Computed values

With rVV10, we obtain for Bi₂GeSb₂Te₇ (space group P3̄m1) a formation energy of -0.16 eV per atom.
With GLLB-SC, we obtain for B₄As₃P (space group P4̄3m) a hole mass (harmonic mean over directions) of 0.256 m_e.
With r²SCAN, we obtain for Ga₆AlAs₇ (space group R3m) a volume of 22.8 Å³ per atom.
With PBEsol, we obtain for ordered ZnSiP₀.₅Sb₁.₅ (space group C2) a transverse speed of sound in a polycrystal of 2.711 km/s and an elastic Debye temperature of 308.2 K.
With r²SCAN+D3(BJ)-ATM, we obtain for Sc₄SbTe₄ (space group C2/m) (under uniaxial strain of -2% in the [001] direction) a volume of 27.2 Å³ per atom.
With PBEsol, we obtain for ordered Hg₀.₈Zn₀.₂Se₀.₄Te₀.₆ (space group Imm2) (sheared by +4.5% between the [001] and [010] axes) (remark: without LO-TO splitting) a highest zone-center phonon of 181 cm⁻¹.
With HSE06, we obtain for VMnIn (space group I4mm) a lowest optical phonon at the zone centre (negative if imaginary) of 159.1 cm⁻¹.
With HSE06+D3(BJ), we obtain for 1T-HfS₂ (+1.5% [112̄0] uniaxial strain, lateral dimensions fixed) a theoretical band gap of 1.88 eV. Experiment gives unstrained HfS2 (P-3m1) a band gap of 2.0 eV (indirect).
Calculations on Y₄AsBiSb₂ (space group Cmmm) with LDA yield a density of states within about 0.4 eV of the Fermi level of 0.180 states/eV per atom and an energy of mixing from Y4AsSb3 and Y4AsBi3 in the Cmmm structure of -6.729 meV/atom.
Calculations on MgScInSi (space group Pmmm) with HSE12s yield a transverse speed of sound in a polycrystal of 2.749 km/s and an elastic Debye temperature of 338.7 K.
With r²SCAN+rVV10, we obtain for Tl₄H₄TeSe₃ (space group P1) (remark: doubtful: it includes the strain energy of another functional's geometry) a formation energy of -0.11 eV per atom.
Calculations on Ba₂Sr₂O₃ (space group Cmm2) with PBEsol yield a bulk modulus of 39 GPa.
Calculations on BaCu₂AlS₄ (space group I4̄2m) with HSE06 yield a formation energy of -1.07 eV per atom.
With SevenNet-0 (machine-learned potential), we obtain for Ta₂NbRu₆Pt₃ (space group C2/m) (under 4 GPa pressure) (remark: without LO-TO splitting) a highest zone-center phonon of 197 cm⁻¹.
With Stillinger-Weber (force field), we obtain for ordered ZnS₀.₆Te₀.₄ (space group Imm2) a shear modulus (Hill average) of 34.79 GPa, a Young's modulus (Hill average) of 92.90 GPa, a Poisson's ratio (Hill average) of 0.335, a longitudinal speed of sound in a polycrystal of 5.393 km/s, a transverse speed of sound in a polycrystal of 2.685 km/s and an elastic Debye temperature of 313.9 K.
With LDA, we obtain for Ga₅N₂As₂Sb (space group R3m) a theoretical band gap of 0.00 eV.